r2SCAN gives BaO7Si2Ti (space group #127) a total magnetic moment per atom of 0.0 μB/atom. Boltzmann equation in r2SCAN+rVV10 predicts that LiGa3SnP4 (space group P63mc) has a ratio of coherence conductivity κ_c to total lattice thermal conductivity κ_L at 300 K (BTE with the r2SCAN functional) of 0.55 %, a maximum-to-minimum directional phonon thermal conductivity ratio at 300 K from vdW-corrected r²SCAN of 3.9, a minimum over directions of the lattice thermal conductivity (LTC) at 300 K using r²SCAN with a dispersion correction of 5.41 W/m-K, an average frequency-normalised phonon broadening at 300 K from r2SCAN including dispersion interactions of 2.1 % and a κ_l,avg (300 K, phonon BTE, r2SCAN) of 15.90 W/m-K. r2SCAN0, of the electrons alone, at long wavelengths predicts that O9Rb4Re2 (space group #4) has a real part of the refractive index of 1.572 and a linear birefringence of 0.034. r2SCAN predicts that Ir3RuSc4 (space group #229) has a bulk modulus B of 175 GPa. r2SCAN gives Al15Ca4Ho (space group #166) (remark: 4f moments left out) a total magnetic moment per atom of 0.0 μB/atom. QSGW with the vertex predicts that GeSi3 (space group #122) has a bandgap E_g (QSGW + vertex) of 1.29 eV and a minimum direct band gap from QSGW with vertex corrections of 1.39 eV. r2SCAN gives AlB2-type CaSi2(11-20) a γ_surf of 0.5 J/m2. r2SCAN gives SrHfZr2N4 (space group R3m) an average volume per atom of 13 Å3/atom.